First-principles data

The band of the symmetric Ru-C stretch of C bonded to O and Ru (mixed with the skeletal bend at C bonded to O and Ru; one mode per cell) at the reacting site after the step Ru(chd)(CO)3 → Ru(chd)(CO)2* + CO (chd = 1,3-cyclohexadiene) on surface-hydroxylated α-Al2O3(0001) with bridge-bonded OH at an areal density of 15.3 nm⁻² (lateral cell size 1.4 nm²) was studied in rev-vdW-DF2 (remark: the product may have lower forms), where its average length of the stretching bonds equals 1.883 Å. An O atom (bonded to 3 Ga; 3.28 Å from the defect) at interstitial H (charge -1; as a hydroxyl; nearest metals Zn at 2.3 Å, Ga at 2.3 Å, Ga at 2.4 Å, Ga at 2.7 Å and Ga at 3.0 Å) in amorphous Ga-Zn mixed oxide with a molar Ga-to-Zn ratio of 5:1 was studied in r²SCAN (remark: not checked against measurements; a learned potential made the glass; metals trap two of the electrons; includes a lasting rearrangement of the glass; without the cell's charged background, about 0.2 eV higher per unit of positive charge; with the core hole its sign may differ), where its O 1s binding energy shift in the initial-state approximation, relative to the O mean in the pristine film equals 0.26 eV and its O 1s binding energy shift in the initial-state approximation, relative to the same atom without the defect equals -0.31 eV. the formation of SiH2CH3* and H* from SiH3CH3* on the Co/Si-terminated CoSi(100) slab with Cl preadsorbed at an areal density of 8.5 nm⁻² (simulation cell of 1.17 nm² in the surface plane) was studied in harmonic transition-state theory on RPBE//rev-vdW-DF2 (remark: the surface itself rearranges; the layer rearranges into a higher form than its reference, and a lower one may exist), where its log10 k_b (s⁻¹ per site, unit coverages) at 300 °C equals 8.3. Within DD-r2SCAN, an interstitial Pt atom (Pt_i) in GaAs (energetically preferred configuration in each charge state) is found to have a lowest principal value of the force dipole tensor at defect charge q = 0 (positive when it dilates the crystal) of 7.9 eV, a second-largest principal component of the elastic dipole tensor for charge state 0 (positive if the defect expands the lattice) of 7.9 eV and a largest eigenvalue of the defect force-dipole tensor at charge 0 (positive when the defect expands the lattice) of 8.2 eV. An ordered monolayer of the phosphonic acid C2H7O3P (R-PO(OH)2 → RPO3H* + ½ H2, R = ethyl) on pristine Ag(111) (3.47 molecules/nm², 1 per cell) was studied in optB88-vdW on rev-vdW-DF2 geometries (remark: this kind of calculation missed its lab check; such changes were mostly too negative; noisy by about 0.05 eV), where its work function shift ΔΦ on coating equals -0.47 eV. A pair made of a Ta dopant on a Hf site and an Al dopant on a Hf site (Ta_Hf–Al_Hf) in m-HfO2 (charge +1, spin 1/2, about C1 symmetry, nucleus: Ta with 7 O at 1.95 to 2.24 Å, part of the defect, 4.04 Å from the atom with the most spin) was studied in DD-PBE0 on HSE06 geometries (remark: transition-metal guests' couplings missed their lab check; a lower, rearranged state exists; the PAW potential made test molecules' isotropic parts too large; the isotropic part lacks core polarization), where its A_iso(¹⁸¹Ta) equals 0.98 MHz. Within PBEsol on r2SCAN geometries, migration of the Ag interstitial in TaN (P-62m, #189) (remark: not checked against measurements; may not be converged with the cell's size) is found to have a solution energy at the highest saddle point, relative to bulk Ag of 12.79 eV. the Si(NH2)2(OH)-NHSiH3 + H3PO4 reaction in water (Si–N bond breaking, silicon nitride cluster model) (no explicit water beyond the model, etchant concentration 1 mol·L⁻¹, associative mechanism) was studied in LC-ωPBE-D3(BJ)/SMD//B3LYP-D4 (remark: this method missed its lab check; probably overstates the barrier, as another protonated group would leave first; ωB97M-V's Si-N barriers are far below those from measured etch rates), where its Gibbs free energy barrier at 25 °C (largest rise from the reactants or any preceding minimum) equals 47.6 kJ mol⁻¹ and its log10 of the per-bond transition state theory rate in s⁻¹ at 25 °C in 1 M etchant equals 4.5. A pair made of a Ta dopant on a Hf site and an Al dopant on a Zr site (Ta_Hf–Al_Zr) in HfZrO4 (Pc, #7) (polar orthorhombic phase, Hf and Zr in alternate (001) planes, charge -2, atom: O with 1 Al at 1.92 Å, 1 Ta at 1.98 Å and 1 Zr at 2.21 Å, 1.9 Å from the defect) was studied in r2SCAN ΔSCF (remark: such values missed their lab check), where its oxygen 1s core-electron binding energy minus its value at the same site in the defect-free lattice equals -0.06 eV, its O 1s core-level binding energy shift relative to the average over O sites in the perfect crystal equals -0.28 eV, its initial-state component of the oxygen 1s XPS chemical shift, referenced to the same crystallographic site in the defect-free host equals 0.07 eV and its final-state term of the O 1s CLS (referenced to the equivalent site in the defect-free bulk) equals -0.13 eV. Mg on Si's site next to Ti on Si's site in β-Si3N4 (P63/m) (charge -1, spin 1/2, about C1 symmetry, nucleus: N with 2 Si at 1.74 Å and 1 Mg at 2.02 Å, with the most spin) was studied in PBEsol on HSE06 geometries, where its ¹⁴N Fermi contact hyperfine constant equals 13.2 MHz, its ¹⁴N anisotropic hyperfine constant b (A∥ = a + 2b) equals 25.8 MHz, its ¹⁴N nuclear quadrupole coupling constant equals 3.25 MHz and its Voronoi spin population of the atom equals 0.538 electrons. A C atom (in a molecule with no bond to the surface; bonded to 3 H and C) of intact adsorbed EtCOOH on α-cristobalite SiO2(101) with 2.4 OSiMe3 and 2.4 OH per nm² (coverage 0.61 per nm²) was studied in HSE06 ΔSCF on r2SCAN+rVV10 geometries (remark: not checked against measurements; one of several forms of this termination; at best metastable, as a reacted form is lower), where its C 1s binding energy shift referenced to gas-phase C2H5COOH (C bonded to 3 H and C) equals -0.92 eV. Within r2SCAN-D4/SMD//B3LYP-D4, Si-N bond breaking by acid hydrolysis (H3O⁺ in water, Si3N4 cluster model SiF3-NHSi(NH2)3) (plus 3 explicit H2O, etchant conc. 1 M, proceeding associatively) (remark: this method missed its lab check) is found to have a ΔG(separated reactants → reactant complex) at 25 °C of -12.4 kJ mol⁻¹, a Gibbs free energy change at 25 °C from the separated reactants to transition state 1 (Si-O bond-forming step) of -4.2 kJ mol⁻¹, a relative Gibbs energy of intermediate 1 (adduct, 25 °C, separated reactants = 0) of -31.7 kJ mol⁻¹, a G(INT2, adduct) − G(separated reactants) at 25 °C of -43.4 kJ mol⁻¹, a ΔG‡ for H transfer via TS3 measured from the separated reactants at 25 °C of -21.5 kJ mol⁻¹ and a free energy of adduct intermediate IM3 with respect to the isolated reactants at 25 °C of -39.2 kJ mol⁻¹. Within optB88-vdW//rev-vdW-DF2, the elementary step RhH(PF3)4* → Rh(PF3)4* + H* on H-covered Rh(111) with 7.6 preadsorbed H atoms per nm² (simulation cell of 1.57 nm² in the surface plane) (remark: the same calculation in rev-vdW-DF2 missed its lab check on clean surfaces' barriers) is found to have an energy barrier for the surface reaction from the adsorbed initial state of 0.17 eV and a transition-state level on the energy profile, with the gas-phase reactant as zero of -1.38 eV. Within LAK on r2SCAN geometries, a Ga atom (bonded to 5 O; to 4 O without the defect; 3.90 Å from the defect) at interstitial H (charge -1; as H on metal; nearest metals Ga at 1.6 Å, Ga at 1.8 Å, Ga at 3.3 Å, Ga at 3.3 Å and Ga at 3.4 Å) in amorphous Ga2O3 (a-Ga2O3) (remark: such values missed their lab check; a learned potential made the glass; usually not the lowest form at this charge) is found to have a ⁷¹Ga QCC (C_Q) of 22.7 MHz. Within r²SCAN, a V_O complex with 2 N replacing 2 neighboring O, near the a-La2O3/a-SiO2 interface (depth in a-La2O3 = 0.5 Å, relative to interface 1) (remark: one site in one model; the same calculation in HSE06 missed its lab check) is found to have a (0/-1) charge transition level above the VBM of amorphous La2O3 of 2.78 eV and a (-1/-2) charge transition level above the VBM of amorphous La2O3 of 3.08 eV. Within PW6B95-D3(BJ)//ωB97X-D3(BJ), the gas-phase oxidative addition TaHCp2 + H2O → TaH2Cp2(OH) (remark: the same calculation in ωB97M-V missed its lab check on activation energies; strong spin-orbit coupling is left out) is found to have a Δ‡H at 298 K (singlet PES, referenced to separated reactants) of -1.3 kJ mol⁻¹. A pair made of an Y dopant on an Al site and an Y dopant on an Al site (Y_Al–Y_Al) in AlN (charge -1, spin 1/2, about Cs symmetry, nucleus: Al with 4 N at 1.79 to 1.92 Å, 3.28 Å from the atom with the most spin) was studied in HSE06 (remark: the isotropic part lacks core polarization), where its isotropic ²⁷Al HFCC equals 10.7 MHz and its ²⁷Al dipolar hyperfine coupling b (A_∥ = a_iso + 2b) equals 0.47 MHz. An ordered monolayer of the carboxylic acid C7HF5O2 (R-COOH → RCOO* + ½ H2, R = pentafluorophenyl) on pristine Ru(0001) (3.17 molecules/nm², 2 per cell) was studied in rev-vdW-DF2 (remark: not checked against measurements), where its average reaction energy per adsorbate (uncoated surface and gas as reference, negative = favourable) equals -1.80 eV, its reaction energy per unit area relative to the uncoated surface and gas-phase molecules (negative = favorable) equals -5.7 eV/nm² and its surface work function prior to functionalisation equals 5.36 eV. Within TASK, oxygen vacancy (V_O) close to the interface between amorphous HfO2 and amorphous Al2O3 (0.1 Å from interface 1 in a-Al2O3, coordinated by 1 Al and 2 Hf) (remark: one site in one model; a metastable level in HSE06; the same calculation in HSE06 missed its lab check) is found to have a (0/-1) charge transition level above the VBM of amorphous HfO2 of 4.48 eV. A Ga atom (bonded to 4 O; 2.78 Å from the defect) at an O vacancy holding one H (charge +1; as H on metal; the missing O was bonded to 1 In and 2 Ga; nearest metals Ga at 1.6 Å, In at 2.5 Å, Ga at 2.8 Å, Ga at 2.8 Å and In at 3.2 Å) in a-InGaZnO (In:Ga:Zn = 2:3:1) was studied in LAK on r2SCAN geometries (remark: such values missed their lab check; a learned potential made the glass; includes a lasting rearrangement of the glass), where its ⁷¹Ga QCC (C_Q) equals 17.7 MHz. a free-standing (001) slab of polar orthorhombic (Pca21) ZrO2 with 6 cation layers (polarization along the c axis, 1×2 cell, 2 added OH⁻ ions on the positive face and 2 added H⁺ ions on the negative face, 1 Nb_Zr with 1 N_O in the 53 Å² cell, dopants in the outer cation layer of the negative polar surface) was studied in PBEsol on r2SCAN+rVV10 geometries (remark: not checked against measurements; sensitive to the arrangement of H), where its vacuum-level step change ΔΔE_vac (doped minus undoped, positive minus negative side of the polarisation) equals -1.05 eV. A pair made of a N dopant on an O site and a N dopant on an O site (N_O–N_O) in rutile SnO2 (P4_2/mnm, #136) (charge -1, Cs but nearly C2h symmetry) was studied in HSE06 at r2SCAN's lattice, where its average distance to 3 neighbouring Sn atoms from the defect N whose closest Sn is nearer equals 2.016 Å and its average N–Sn bond length (3 bonds) for the defect N atom farther from its nearest Sn equals 2.106 Å. Li/P co-substituted GaN in the layered hexagonal phase, kept flat, with cation-site fractions of 8.33% and 8.33%, respectively (zero stress, one Ga40Li4P4N48 special quasirandom structure (SQS)) was studied in HSE06 on r2SCAN+rVV10 geometries (remark: this method missed its lab check), where its calculated electronic band gap (counting any defect levels) equals 2.3 eV. a Ga vacancy near the interface of HfO2 on GaN(0001) (0.9 Å into the GaN from interface 1, the Ga face, (0001), of GaN against HfO2, at a site bonded to 3 N + 1 O) was studied in HISS (remark: one site in one model; a metastable level in HSE06; the same calculation in HSE06 missed its lab check), where its E(-1/-2) − E_V, with E_V of GaN equals 2.15 eV.